Task: estimate the r2SCAN+rVV10 result for a PdMn2Hf3(110) slab (P4/mmm, #123) (4.5 Å film).
Answer: electronic density of states near the Fermi level (within about 0.2 eV) 0.737 states/eV per atom, spin polarisation of the electronic states near the Fermi level 0.94 % and largest atomic spin magnetic moment 3.333 μB